crystal  symmetry  system  method  surface energy σ [J/m^2]
Ti3CBi  Pm-3m  (310) surface  r2SCAN+rVV10  1.62